BaCaIr2N2 in P-4m2
functional: DFT (LDA)
average DOS within approximately ±0.4 eV of the Fermi level: 0.402 states/eV per atom

ordered Ga$_{0.7}$Al$_{0.3}$ in #2, neutral vacant Ga site (site 1 of 4), 30-atom cell
functional: mBEEF
average DOS within approximately ±0.4 eV of the Fermi level: 0.386 states/eV per atom

Ru$_3$Pd$_2$Ni$_3$Ge$_8$ in #6, neutral Ge on the Ni site (site 2 of 3), 32-atom cell
functional: DFT (LDA)
average DOS within approximately ±0.4 eV of the Fermi level: 0.396 states/eV per atom

TiPt$_2$Ga in #59, neutral Ga on the Ti site, 32-atom cell
functional: hybrid DFT (HSE06)
average DOS within approximately ±0.4 eV of the Fermi level: 0.387 states/eV per atom

URh2B2C in Fmmm
functional: AM05
average DOS within approximately ±0.4 eV of the Fermi level: 1.086 states/eV per atom
electron spin polarization in an energy window around E$_F$: 56.05 %
maximum local spin moment: 1.684 μ_B

La$_2$PtGe$_3$ in #25
functional: r2SCAN+SOC
average DOS within approximately ±0.4 eV of the Fermi level: 0.426 states/eV per atom

MnCu$_2$Ga in #123, neutral Cu on the Mn site, 32-atom cell
functional: DFT (r2SCAN)
average DOS within approximately ±0.4 eV of the Fermi level: 0.348 states/eV per atom
electron spin polarization in an energy window around E$_F$: -4.16 %
net spin magnetic moment per cell: 3.45 μ_B
maximum local spin moment: 3.841 μ_B

Mg$_2$Sc$_2$Cu in #139
functional: DFT (r2SCAN)
remark: doubtful: the average over energy may be far from the value at the Fermi level itself, and can even change the other way
average DOS within approximately ±0.4 eV of the Fermi level: 0.759 states/eV per atom